Compound, Space group, System, Functional, Remark, Result
an isolated pair of neutral Lu and Ir atoms, -, "lowest electronic state found, head-on collision, by centre-of-mass energy", scalar-relativistic Hartree-Fock, not checked against measurements, distance of closest approach (at 300 eV) 0.979 Å; distance of closest approach (at 1000 eV) 0.756 Å; distance of closest approach (at 3000 eV) 0.577 Å
zirconium oxide (ZrO2), Pca21, "substitutional Ag impurity at the Zr site, Δμi = 0 for all elements, relative to the elemental phases", r2SCAN with HSE06 band edges, not checked against measurements, formation energy with Fermi level in mid gap 10.67 eV; most stable charge with Fermi level in mid gap -2 e
amorphous indium zinc oxide with an atomic In:Zn ratio of 1:2, -, "In atom (bonded to 6 O; 3.66 Å from the defect) at an O vacancy (charge 0; the missing O was bonded to 2 In and 2 Zn; nearest metals Zn at 1.7 Å, In at 1.8 Å, In at 2.1 Å, Zn at 2.9 Å and Zn at 3.5 Å)", r2SCAN meta-GGA, "such values missed their lab check, which had only other elements; a learned potential made the glass; it may ionize in a larger cell", quadrupole coupling C_Q of ¹¹⁵In 273 MHz; field-gradient asymmetry η 0.45
unfunctionalized (10-10) face of ZnO in the wurtzite structure, -, "C atom (in C2H6N; bonded to 3 H and N; one of 4 alike) of the adsorbed product of the step Hf(NMe2)3* → Hf(NMe2)2* + NMe2* (earlier: Hf(NMe2)4 dissociates at its bond to NMe2), at a coverage of 0.75/nm²", r2SCAN ΔSCF on r2SCAN+rVV10 geometries, not checked against measurements; the product may have lower forms, core-level C 1s binding-energy shift (relative to C bonded to 3 H and N in gaseous Hf(NMe2)4) -0.35 eV; initial-state part of the C 1s shift (relative to C bonded to 3 H and N in gaseous Hf(NMe2)4) 0.94 eV; final-state (screening) part of the C 1s shift (relative to C bonded to 3 H and N in gaseous Hf(NMe2)4) -1.29 eV
a-In-Ga-O (In:Ga = 1:1) containing an F_i defect, -, "site occupied as fluoride at defect charge -1, F bound 1.82 Å from Ga and 2.42 Å from In, electron chemical potential at the CBM, ½F2 reference state", HISS, a learned potential made the glass; not checked against measurements; one site in one model; includes a lasting rearrangement of the glass, formation energy (charge -1) -3.64 eV
tetragonal Hf0.25Zr0.75O2 (P42/nmc), -, "zero pressure, one Zr24Hf8O64 SQS", DFT-LDA, the same calculation in r2SCAN+rVV10 missed its lab check, energy relative to the polar Pca21 phase 24.6 meV per formula unit
a-In-Zn-O (In:Zn = 1:3) containing an O_i defect, -, "at a site where it rests at charge 0 as a peroxide ion, with O bonded to Zn at 1.98 Å, Zn at 2.04 Å, Zn at 2.42 Å, and O bonded to Zn at 1.98 Å, Zn at 2.04 Å, Fermi level at the conduction band minimum, against ½O2", DD-PBE0, "a learned potential made the glass; not checked against measurements, and a related check on crystals missed; one site in one model", formation energy (charge 0) 0.65 eV; formation energy (charge -2) -0.68 eV
Al3Hf, I4/mmm, "antisite Al on the Hf sublattice, D0₂₂ phase", r2SCAN + dilute-defect thermodynamics, not checked against measurements, effective formation energy at low temperature (stoichiometric crystal) 2.26 eV
SrTiO3 (perovskite), -, "(001) film clamped to the lattice of SrVO3, space group I4cm, pseudocubic axes a ≤ b, single domain at 0 K and fixed strain", DFT (PBEsol), "the same calculation in r2SCAN+rVV10 missed its lab check; the cell is polar, so this may be a frozen ferroelectric's response; r2SCAN+rVV10 missed a lab check of how strain shifts anatase's soft mode; omits the quantum motion that keeps real SrTiO3 non-polar", "polarization induced by 1 MV/cm (normal to the film, in the softer sense) 5.51 μC/cm²; energy density stored at 1 MV/cm (normal to the film, in the softer sense) 2.97 J/cm³"
"single Rh atom adsorbed at an A-type, square-microfaceted step of Ir(111)", -, -, transition-state theory on PBEsol with r2SCAN+rVV10's prefactor, "the same calculation in r2SCAN+rVV10 missed its lab check on barriers; the prefactor is assumed, and may be tenfold off", rate per path of descending the step by exchange (25 °C) 0.010 s⁻¹; rate per path of descending the step by exchange (100 °C) 8.0 s⁻¹; rate per path of descending the step by exchange (250 °C) 16000 s⁻¹; rate per path of descending the step by exchange (400 °C) 1.1e+06 s⁻¹
Mo(C6H6)2 on β-Si3N4(0001) with surface coverages of 6.0 NH2/nm² and 6.0 NH/nm², -, "undissociated, 0.67 molecules/nm²", HSE06-D3//r2SCAN+rVV10, not checked against measurements, adsorption energy (negative if bound) -0.67 eV
gaseous Te(CF3), -, name: (trifluoromethyl)tellurium, ωB97M-V//ωB97X-D3(BJ), -, change in the cation's energy on relaxing from the neutral's geometry -0.16 eV; change in the anion's energy on relaxing from the neutral's geometry -0.11 eV
tetragonal (P42/nmc) Hf0.5Zr0.5O2 with La on 6.25% of the cation sites and compensating vacancies on 1.56% of the O sites, -, "clamped to the polar phase's (001) plane at -3% biaxial strain, in its own lowest orientation, one quasi-random Hf15Zr15La2O63 cell", r2SCAN+rVV10, "the tetragonal cell is distorted, and is tetragonal only on average", density 8.320 g/cm³; effective polar phonon frequency 208 cm-1
gaseous TaCl5⁺, -, "doublet, cation of: tantalum pentachloride", ωB97X-D3(BJ), -, Hirshfeld charge on the Ta atom 0.67 e; least positive Hirshfeld charge on one Cl atom 0.01 e; most positive Hirshfeld charge on one Cl atom 0.12 e; Hirshfeld spin population on the Ta atom 0.01; lowest Hirshfeld spin population on one Cl atom 0.00; highest Hirshfeld spin population on one Cl atom 0.51
Rb3Cu8Se6, C2/m, "r2SCAN-relaxed structure, b < c < a", LAK, -, mean Fermi velocity 2.43 ×10⁵ m/s
dissociation of adsorbed RuO4 into adsorbed RuO3 and O on O-precovered Ru(0001) (9.8 O atoms per nm²), -, surface cell area 1.02 nm², harmonic transition-state theory on RPBE//rev-vdW-DF2, "the saddle has no imaginary mode on a rigid slab; the layer rearranges into a higher form than its reference, and a lower one may exist", "log10 of the forward rate constant in s⁻¹ (200 °C) 8.7; log10 of the forward rate constant in s⁻¹ (300 °C) 9.4; log10 of the forward rate constant in s⁻¹ (400 °C) 9.8; log10 of the backward rate constant in s⁻¹ (300 °C, per site at unit coverages) 2.7; log10 of the reaction probability per collision from the gas (300 °C, if the layer doesn't block it) -3.1"